Calculated properties

alpha-gallium oxide, Pd$_\text{i}$ center
functional: r²SCAN
net atomic charge of Pd from Bader analysis, defect charge state +4: 1.45 e
net atomic charge of Pd from Bader analysis, defect charge state +3: 1.12 e
net atomic charge of Pd from Bader analysis, defect charge state +2: 0.87 e
net atomic charge of Pd from Bader analysis, defect charge state +1: 0.48 e
net atomic charge of Pd from Bader analysis, defect charge state 0: 0.03 e

the gas-phase ion-pair formation e⁻ + Ge(NMe2) → Ge⁻ + NMe2⁺ (rearranged) + e⁻
functional: CCSD(T)//ωB97X-D3(BJ)
remark: not checked against measurements
minimum energy thermochemically required for the reaction at 0 K: 7.69 eV